Simulation summary

| formula | space group | system | method | result |
|---|---|---|---|---|
| Ag2PbCl4 | C2/m | - | MS0 | V/N 28.2 Å3/atom |
| tin monotelluride (SnTe) | Pnma, no. 62 | (100) biaxial strain, ε = -2% | LDA | D(E) averaged from about 0.2 eV below to about 0.2 eV above E$_{F}$ 0.055 states/eV per atom |